Formula, Symmetry, Case, Functional, Result
MgO6SrTaY, P21, -, r2SCAN, "strength of the strongest infrared line 844 km/mol per formula unit; strength per volume of all the infrared lines 73.51 km/mol per Å³; share of the strongest infrared line in the strength of all 9 %; highest vibration at Γ, without the longitudinal shift 784 cm⁻¹"
Rh2InH2, I4/mmm, (001) surface, r2SCAN+rVV10, adsorption energy of H by the try's functional -0.75 eV
Co5SiZr3, P-3m1, -, r2SCAN, net magnetic moment 0.0 μB per atom
O6RhTc2, P42/mnm, -, r2SCAN, largest atomic moment 1.37 μB; magnetisation 0.00 T; lead of parallel spins over the best other order -101 meV per magnetic atom
Ga2S3, I41/amd, -, r2SCAN, binding energy of a hydrogen-like donor 33.6 meV; orbital radius of a hydrogen-like donor 13.5 Å; static permittivity that screens a point charge 15.7
CoNi4Sc2Sn5Zr3 (11-1) surface, C2, -, r2SCAN, surface energy 1.8 J/m²
thallium(I) sulfide, P63/mmc, -, r2SCAN+rVV10, shear modulus 9 GPa; Young's modulus 24 GPa
BiCuO2, P21/m, -, HSE06, net magnetic moment 0.0 μB per atom
Ge2O7Tl2, C2/m, -, HSE06, theoretical least direct gap 2.30 eV; theoretical band gap with spin-orbit coupling 1.94 eV
HfSi4Ti (111) surface, Amm2, -, r2SCAN, surface energy 1.7 J/m²
As4Mn5 (010) surface, Cmc21, -, r2SCAN, work function 4.2 eV
Hf3N2Zr5 (100) surface, Ibam, -, r2SCAN, surface energy 1.6 J/m²
HfNa6S9Sn2 (40-1) surface, C2/m, -, r2SCAN+rVV10, surface energy 0.6 J/m²
Fe2O(NO3)4, C2, -, r2SCAN+U+rVV10, density 2.76 g/cm³; energy above competing phases 16 meV/atom
GaGeSe, R-3m, -, r2SCAN+rVV10, shear modulus 24 GPa; Young's modulus 60 GPa
Zn8Ga2O11, P-3m1, -, r2SCAN, theoretical least direct gap 0.52 eV
orthorhombic germanium monosulfide, Pnma, -, "the study of doping limits (r2SCAN+rVV10, against HSE06's band edges)", p-type doping limit above the valence-band top -0.28 eV; n-type doping limit below the conduction-band bottom 0.64 eV
tellurium hexafluoride (2-1-13) surface, R-3, -, r2SCAN+rVV10, surface energy 0.1 J/m²
Cu3WO6, Pa-3, -, HSE06, theoretical least direct gap 3.42 eV
In2Pd9Ta (001) surface, P4/mmm, -, r2SCAN, surface energy 1.4 J/m²
Al3GaO6, Pc, F in an interstitial position (F_i), "r2SCAN, against HSE06's band edges", "defect's donor level, below the conduction-band bottom 3.05 eV; defect's acceptor level, above the valence-band top 3.21 eV; defect's deepest level, from the nearer band edge 3.05 eV"
AlB2Co2 (131) surface, Cmmm, -, r2SCAN, surface energy 1.9 J/m²
NiRhO3, R3c, -, r2SCAN, largest atomic moment 1.17 μB; magnetisation 0.24 T; size of the spin polarisation at Fermi level 100 %; lead of parallel spins over the best other order 51.1 meV per magnetic atom
magnesium indium telluride, I-4, -, "HSE06 with spin-orbit coupling where it matters, at 300 K", density-of-states mass of the holes in HSE06 0.67 mₑ